{"compound": "L12 TaCo3", "space_group": "Pm-3m", "system": "(111) surface, 6.2 Å film", "method": "LDA (VWN)", "remark": "doubtful: it includes the strain energy of another functional's geometry", "E_surf [J/m^2]": 3.28}
{"compound": "β-tin Si(001)", "space_group": "I41/amd", "system": "thickness t = 22.4 Å", "method": "SCC-DFTB (tight binding)", "E_surf [J/m^2]": 0.93, "experimental value": "Si (Fd-3m): surface energy = 1.24 J/m²"}
{"compound": "Al4P2AsSb(11-20)", "space_group": "R3m", "system": "thickness t = 6.0 Å", "method": "DFT (PBEsol)", "E_surf [J/m^2]": 0.81}
{"compound": "Mo2Nb(0001)", "space_group": "P-3m1", "system": "thickness t = 8.4 Å", "method": "SevenNet-0 (machine-learned potential)", "E_surf [J/m^2]": 3.18}
{"compound": "TaNb2C3", "space_group": "Immm", "system": "(001) surface, 4.8 Å film", "method": "PET-MAD-S 1.6 (machine-learned potential)", "E_surf [J/m^2]": 3.49}
{"compound": "CsCl-type CeTe(110)", "system": "thickness t = 5.3 Å", "method": "DFT-LDA", "E_surf [J/m^2]": 0.74}
{"compound": "Fe(110)", "space_group": "Fm-3m", "system": "thickness t = 3.6 Å", "method": "PET-OMat-S (machine-learned potential)", "E_surf [J/m^2]": 2.60, "experimental value": "Fe (phase not stated): mean surface energy = 2.1 J/m² (generally measured just below melting point)"}
{"compound": "PtTiSi(010)", "space_group": "Pnma", "system": "thickness t = 5.7 Å", "method": "CHGNet 0.3.0+D3(BJ) (machine-learned potential)", "E_surf [J/m^2]": 1.63}
{"compound": "HfTiCN(110)", "space_group": "P4/mmm", "system": "thickness t = 4.5 Å", "method": "DFT (PBE)", "E_surf [J/m^2]": 1.48}
{"compound": "rock-salt BaO", "space_group": "Fm-3m", "system": "(001) surface, 11.0 Å film", "method": "DFT (r2SCAN)", "E_surf [J/m^2]": 0.38}
{"compound": "Cr2GaC MAX phase", "space_group": "P63/mmc", "system": "(11-20) surface, 7.1 Å film", "method": "PET-MAD-S 1.6 (machine-learned potential)", "E_surf [J/m^2]": 2.60}
{"compound": "Ti2CN", "space_group": "Pmmn", "system": "(010) surface, 6.4 Å film", "method": "DFT (PBEsol)", "E_surf [J/m^2]": 1.65}
{"compound": "delta′-NbN(10-10)", "system": "thickness t = 10.3 Å", "method": "DFT (PBEsol)", "E_surf [J/m^2]": 2.58}
{"compound": "Au", "space_group": "Im-3m", "system": "(111) surface, 8.4 Å film", "method": "DFT (PBE)", "remark": "doubtful: it includes the strain energy of another functional's geometry", "E_surf [J/m^2]": 1.43, "experimental value": "Au (fcc, Fm-3m): mean surface energy = 1.4 J/m²"}
{"compound": "Nb(311)", "system": "thickness t = 4.5 Å", "method": "PET-OMAD-S (machine-learned potential)", "E_surf [J/m^2]": 2.53, "experimental value": "Nb (Im-3m): mean surface energy = 2.1 J/m² (high temperature, near melting point)"}
{"compound": "SnCu2Au(001)", "space_group": "Cmcm", "system": "thickness t = 4.4 Å", "method": "PET-OMAD-S (machine-learned potential)", "E_surf [J/m^2]": 0.92}
{"compound": "β-Sn3N4(0001)", "system": "thickness t = 5.2 Å", "method": "DFT (PBE)", "remark": "doubtful: it includes the strain energy of another functional's geometry", "E_surf [J/m^2]": 1.53}
{"compound": "Pb2SnSe3", "space_group": "P-3m1", "system": "(11-20) surface, 8.5 Å film", "method": "DFT (PBEsol)", "E_surf [J/m^2]": 0.35}
{"compound": "TiO2(010)", "space_group": "Pnma", "system": "thickness t = 9.2 Å", "method": "PET-MAD-S 1.6 (machine-learned potential)", "E_surf [J/m^2]": 0.73, "experimental value": "TiO2 (rutile, P42/mnm): mean surface energy = 2.2 J/m² (anhydrous surface)"}
{"compound": "MoWSi4(100)", "space_group": "C2/m", "system": "thickness t = 3.9 Å", "method": "DFT (PBEsol)", "E_surf [J/m^2]": 2.63}
{"compound": "NiCaGeH(100)", "space_group": "P4/nmm", "system": "thickness t = 3.9 Å", "method": "PET-OMat-S (machine-learned potential)", "E_surf [J/m^2]": 0.83}
{"compound": "Al2Ga3Sb5(100)", "space_group": "Imm2", "system": "thickness t = 8.7 Å", "method": "DFT (r2SCAN)", "remark": "doubtful: it includes the strain energy of another functional's geometry", "E_surf [J/m^2]": 0.60}
{"compound": "C14 ZrAl2", "space_group": "P63/mmc", "system": "(10-10) surface, 13.7 Å film", "method": "MS2", "remark": "doubtful: it includes the strain energy of another functional's geometry", "E_surf [J/m^2]": 1.83}
{"compound": "Cu2O", "space_group": "Pn-3m", "system": "(111) surface, 7.4 Å film", "method": "PET-OMAD-S+D3(BJ) (machine-learned potential)", "E_surf [J/m^2]": 1.29}
{"compound": "HfN(11-20)", "space_group": "P63mc", "system": "thickness t = 3.5 Å", "method": "PET-OMat-S (machine-learned potential)", "E_surf [J/m^2]": 0.69}
{"compound": "MgCd3HgTe5", "space_group": "Imm2", "system": "(100) surface, 4.7 Å film", "method": "DFT-LDA", "remark": "doubtful: it includes the strain energy of another functional's geometry", "E_surf [J/m^2]": 0.35}
{"compound": "ilmenite-type SnZnO3(0001)", "system": "thickness t = 19.1 Å", "method": "WC", "remark": "doubtful: it includes the strain energy of another functional's geometry", "E_surf [J/m^2]": 0.62}
{"compound": "AlCuCo(110)", "space_group": "F-43m", "system": "thickness t = 5.8 Å", "method": "DFT (r2SCAN)", "remark": "doubtful: it includes the strain energy of another functional's geometry", "E_surf [J/m^2]": 1.19}
{"compound": "beta-brass (ZnCu)", "space_group": "Pm-3m", "system": "(110) surface plane, thickness t = 10.5 Å", "method": "DFT (PBE)", "E_surf [J/m^2]": 1.08}
{"compound": "Al3GaPSb3(010)", "space_group": "Cm", "system": "thickness t = 4.2 Å", "method": "PET-MAD-S 1.6 (machine-learned potential)", "E_surf [J/m^2]": 0.54}
{"compound": "PbMg(100)", "space_group": "C2/m", "system": "thickness t = 11.0 Å", "method": "DFT-LDA", "remark": "doubtful: it includes the strain energy of another functional's geometry", "E_surf [J/m^2]": 0.49}
{"compound": "Li2ZrF6", "space_group": "P-31m", "system": "(10-10) surface, 17.2 Å film", "method": "LAK", "remark": "doubtful: it includes the strain energy of another functional's geometry", "E_surf [J/m^2]": 0.45}